1. NaClF [I4/mmm], biaxially strained by -1.6% in the (110) plane: SCAN0 (remark: doubtful: the cell may not be fully relaxed) calculated band gap 4.69 eV
2. BiNS₂Cl₆ [Immm]: GW (G0W0@HSE06) calculated band gap 3.04 eV
3. V₂MoO₈ [Cmm2], uniaxially strained by +1.5% along [100], zero transverse strain: evGW0@PBEsol (remark: doubtful: differences from other cells or methods may come from unequal k-meshes, smearings or other settings) calculated band gap 2.45 eV
4. Rh₂Pt₄In₇Sn [Pm], -1.6% uniaxial strain parallel to [100]: HSE12 calculated band gap 0.00 eV
5. TaMoS₂Se₂, nanosheet, uniaxially strained by +4% along a shortest lattice vector: HSE06 calculated band gap 0.00 eV
6. CoIn₂TiO₆ [R3]: HSE06 calculated band gap 3.14 eV
7. Kr (krypton) [P6₃/mmc], at 8 GPa: r2SCAN+D3(BJ) calculated band gap 8.76 eV; vs experimental value: Kr (solid, Fm-3m) at ambient pressure: band gap = 11.62 eV (4.2 K, exciton absorption series limit)
8. Ti₃Rh₂Cu₂Al [Pmm2]: PBEsol calculated band gap 0.00 eV
9. FeB2 [Pmmn], on the lattice of RuB2: r2SCAN calculated band gap 0.00 eV
10. Rb₂AgF₅ [P4/mmm], -1.5% uniaxial strain parallel to [100]: LDA calculated band gap 0.00 eV
11. Sc₂FeC₂ [C2/m]: LAK calculated band gap 0.00 eV
12. Cu2Sn3ZnO6 [P4mm], on the lattice of Cd2Sn3ZnO6: HSE06 calculated band gap 0.00 eV
13. MnFe₇ [Fm3̄m]: OFR2 calculated band gap 0.00 eV
14. 21H-SiC [P3m1], +2% biaxial strain in the (0001) plane: HSE06 calculated band gap 2.38 eV; vs experimental value: unstrained SiC (phase not stated): band gap = 3.2 eV
15. AgAu3Ge [C2/c], on the lattice of AgAu3Sn: PBEsol calculated band gap 0.00 eV
16. LuOBr (lutetium oxide bromide) [Pmmn], same cell size and shape as ScOBr: r2SCAN+rVV10+SOC calculated band gap 4.59 eV